DFT results

According to DFT (r2SCAN), Sn2PbSSeTe (I4mm) has an energy of mixing ΔE_mix (reference states: Pb3SSeTe and Sn3SSeTe, both in space group I4mm) of -10.68 meV/atom.